Simulation summary

crystal  case  theory  remark  quadrupole coupling C_Q of ¹¹⁵In [MHz]  field-gradient asymmetry η
underdense amorphous InGaZnO4 of density 4.75 g/cm³  In atom (bonded to 6 O; 3.85 Å from the defect) at interstitial H (charge -1; as H on metal; nearest metals In at 1.7 Å, Zn at 3.2 Å, Ga at 3.4 Å, Ga at 3.7 Å and Zn at 3.8 Å)  DFT-r2SCAN  such values missed their lab check, which had only other elements; a learned potential made the glass; usually not the lowest form at this charge  384  0.64